trigonal ordered Cs0.5Rb0.5ZnP (space group P-3m1), (11-20)-oriented surface, slab thickness = 8.1 Å | DFT (r2SCAN) | calculated band gap 1.7 eV
tetragonal Mg-In-Bi compound Mg12In3Bi (space group P4/mmm), neutral Bi_Mg (site 5 of 5), 32-atom cell, chemical potentials of the pure elements | PET-OMAD-S (machine-learned potential) | formation energy 0.1 eV
orthorhombic barium ruthenium oxide (Ba3RuO5) (space group Immm) | hybrid DFT (HSE06) | net magnetic moment 0.0 μB per atom
rhombohedral zinc metastannate (space group R3m), atomically thin sheet, 3-layer | r²SCAN+D3(BJ) | cleavage energy 0.6 J/m²
tetragonal Ca-Pd-Zn compound CaPd2Zn2 (space group I4/mmm), neutral V_Pd (4-fold site), 30-atom cell, chemical potentials of the pure elements | r²SCAN+SOC (remark: doubtful: it includes the strain energy of another functional's geometry) | formation energy 1.6 eV
orthorhombic GeSbTe (space group Pnna), atomically thin sheet, 2-layer | HSE06+D3(BJ) | mean electron effective mass 0.45 electron masses
orthorhombic Ti-Al compound Ti5Al (space group Cmmm) | DFT-PBEsol | bulk modulus 119 GPa
tetragonal Sr4SbAsBr2 (space group I-4m2) | vdW-DF2 | volume 37 Å³ per atom
trigonal calcium manganese bromide (Ca2MnBr6) (space group P-31m), neutral V_Br, supercell of 27 atoms | DFT (r2SCAN) | net spin moment of the cell 14 μB | largest spin moment on one atom 4.620 μB
Y3RhIn2Al3 (space group P-62m) | PET-MAD-S 1.6 (machine-learned potential) | shear modulus (Hill average) 50.77 GPa | Young's modulus (Hill average) 125.0 GPa | elastic constant C11 126.3 GPa | elastic constant C12 38.57 GPa | elastic constant C13 58.69 GPa | elastic constant C33 135.6 GPa
Hf4Sb2AsP (space group P-3m1), (11-20) surface, 3.8 Å film | HISS | density of states within about 0.2 eV of the Fermi level 0.361 states/eV per atom
Ta4Nb2C5 (space group C2/m), (110) surface, 13.5 Å film | PET-OMat-S (machine-learned potential) | surface energy 2.4 J/m²
Sc2TaNbGe2, (001) film, about 15 Å thick, with Hf for the outermost Sc | DFT-PBEsol | work function 3.2 eV
monoclinic lithium scandium iodide (LiScI4) (space group C2/m), atomically thin sheet, thickness 1 layer | DFT (LDA) (remark: doubtful) | hole mass (harmonic mean over directions) 0.513 m_e
rhombohedral Ga3In4As4Sb3 (space group R3m) | DFT-PBEsol | bulk modulus 52 GPa
SrGaN (space group P4/nmm) | PET-OMAD-S (machine-learned potential) (remark: without LO-TO splitting) | highest zone-center phonon frequency 685 cm⁻¹